TiTa₂C₃ (titanium tantalum carbide) (Immm) was studied in r²SCAN, where its real permittivity ε′ at 633 nm equals -1.3 and its imaginary dielectric function ε2(633 nm) equals 8.4.
HfPtSi₂ (hafnium platinum silicide) (Cmcm) was studied in r²SCAN, where its real permittivity ε′ at 633 nm equals 0.66 and its imaginary dielectric function ε2(633 nm) equals 24.
Sr₃Ag₄Si₄ (strontium silver silicide) (Immm) was studied in r²SCAN, where its real permittivity ε′ at 633 nm equals -0.69 and its imaginary dielectric function ε2(633 nm) equals 8.3.
Within r²SCAN, Ir3InB (Pm-3m) is found to have a real permittivity ε′ at 633 nm of 11 and an imaginary dielectric function ε2(633 nm) of 21.
Within r²SCAN, Sc₂TiGaN (scandium titanium gallium nitride) (P4/mmm) is found to have a real permittivity ε′ at 633 nm of 14 and an imaginary dielectric function ε2(633 nm) of 19.
LaCoRuB₂ (lanthanum cobalt ruthenium boride) (I4̄m2) was studied in r²SCAN, where its real permittivity ε′ at 633 nm equals 5.2 and its imaginary dielectric function ε2(633 nm) equals 18.
Hf₂Pd₃Au₃ intermetallic (R32) was studied in r²SCAN, where its real permittivity ε′ at 633 nm equals 17 and its imaginary dielectric function ε2(633 nm) equals 29.
Within r²SCAN, Zr₉In₂Sn intermetallic (P4/mmm) is found to have a real permittivity ε′ at 633 nm of -3.0 and an imaginary dielectric function ε2(633 nm) of 20.